BaHBrCl [Pm], (001) plane strained biaxially by -1%; MACE-MPA-0 (machine-learned potential); atomic volume 28 Å3/atom
Ti2Pt2TlSb [I-42d]; PET-OMat-S (machine-learned potential); lowest Γ-point phonon frequency excluding acoustic modes (imaginary reported as negative) 62.82 cm^-1; mean phonon thermal conductivity κ_ph at a temperature of 300 K 8.421 W/m·K; 300 K lattice thermal conductivity (LTC) transverse to the c axis 8.588 W/m·K; κ_L along the c axis at 300 K 8.088 W/m·K; mean phonon thermal conductivity κ_ph at 300 K, excluding phonon-isotope scattering 8.523 W/m·K
Ca2In2S5 [P-3m1], (0001) plane strained biaxially by +1.6%; r²SCAN+D3(BJ); atomic volume 25 Å3/atom
Gd5In [P4/mmm]; SevenNet-0 (machine-learned potential); bulk modulus B 39 GPa
MgPt2In [I4/mmm]; optB88-vdW (remark: without LO-TO splitting); highest optical phonon frequency at Γ 279 cm^-1
ordered Cd0.6Zn0.4Te [I-4m2]; HSE; E_form -0.6 eV atom⁻¹
Ti2Cd [I4/mmm]; RPA@r²SCAN; E_form -0.1 eV atom⁻¹
K2TlAsCl6 [R3], (11-20) plane strained biaxially by -0.8%; HSE; theoretical smallest direct gap 3.097 eV
ZrCu3NiGa [R3m]; GGA-PBEsol; bulk modulus B 162 GPa
RbPtO6I [P312]; r²SCAN; lowest Γ-point phonon frequency excluding acoustic modes (imaginary reported as negative) 68.95 cm^-1; mean electronic dielectric constant ε_∞ 3.701; n_∞ (orientational average) 1.924; birefringence (n_e − n_o) -0.522
KNbO3 [P4mm]; r²SCAN; lattice parameter a 3.976 Å; unit cell dimension c 4.107 Å; crystallographic density D_x 4.605 g cm⁻³; mean nearest-neighbour (NN) spacing 2.092 Å; mean bond length at the K site for 12-fold coordination 2.844 Å [expt.: a = 3.997, c = 4.063 Å (tetragonal); KNbO3 (orthorhombic, Amm2): density = 4.621 g/cm³ (single crystal)]
MgHfIrAl [F-43m]; r²SCAN; lowest Γ-point phonon frequency excluding acoustic modes (imaginary reported as negative) 140.3 cm^-1; mean electronic dielectric constant ε_∞ 16.42; n_∞ (orientational average) 4.052; birefringence (n_e − n_o) 0.000
InB3As2Sb2 [P-4m2]; GGA-PBEsol; Debye temperature (elastic) 392.6 K
ordered LiSn0.5Ge0.5S2 [Cm]; SevenNet-l3i5 (machine-learned potential); atomic volume 22 Å3/atom
SrPo [Fm-3m]; r²SCAN; mean electronic dielectric constant ε_∞ 6.104; n_∞ (orientational average) 2.471; birefringence (n_e − n_o) 0.000
SnGe4C [I-4m2], at 3 GPa; GGA-PBEsol; lowest Γ-point phonon frequency excluding acoustic modes (imaginary reported as negative) 39.87 cm^-1